Hf3RuCN3 [Pm-3m], on the lattice of Hf3ZrCN3 by PBEsol -> D(E) averaged from about 0.2 eV below to about 0.2 eV above EF 0.443 states/eV per atom, largest atomic spin magnetic moment 0.000 μ_B